Computed values

Q: What does r²SCAN give for mercury chromite (HgCr$_2$O$_4$) (space group Fd$\bar{3}$m)?
A: The formation enthalpy is -1.84 eV/atom.

Task: estimate the r²SCAN result for Zr$_5$Si$_4$ (space group P4$_1$2$_1$2).
Answer: formation enthalpy -0.95 eV/atom
Measurements on it find a formation enthalpy of -195.3 kcal/mol (298 K).

Task: estimate the B3LYP result for LiSrN (space group P4$_2$/mmc).
Answer: formation enthalpy -0.63 eV/atom

Q: What does r²SCAN give for TbRhIn (space group P$\bar{6}$2m)?
A: The formation enthalpy is -0.85 eV/atom.

Q: What does r²SCAN give for Ba2ZnTeO6 (space group Fm-3m)?
A: The formation enthalpy is -2.21 eV/atom.

Task: estimate the r2SCAN+rVV10 result for Nb$_6$PtGe (space group Pm$\bar{3}$).
Answer: formation enthalpy -0.38 eV/atom

Q: What does r²SCAN give for Li$_2$BaPt (space group R3m)?
A: The formation enthalpy is -0.46 eV/atom.

Task: estimate the r²SCAN result for ZrRu6P4 (space group P-6m2).
Answer: formation enthalpy -0.78 eV/atom

Task: estimate the r²SCAN result for Nb$_3$B$_3$C (space group Cmcm).
Answer: formation enthalpy -0.78 eV/atom

Task: estimate the r²SCAN result for La2Pd3Si (space group R-3m).
Answer: formation enthalpy -0.81 eV/atom

Q: What does r²SCAN give for hexagonal Li3Sb (space group P63/mmc)?
A: The formation enthalpy is -0.74 eV/atom.

Q: What does HSE06 give for KLa$_5$Te$_8$ (space group I$\bar{4}$)?
A: The formation enthalpy is -1.81 eV/atom.